[PBEsol] nitrogen interfacial diffusion at the coincidence-lattice interface of Rh(111) against Ti(0001), 16:13 surface unit cells, twist angle 13.9°, in-plane strain in Ti of 1.6% and 1.6% (remark: the same calculation in r2SCAN missed its lab check; an idealized interface; the defect probably lies lower away from the interface; a lower state lies just beyond the searched zone): energy penalty for interstitial occupancy by N relative to its most stable state there = 0.00 eV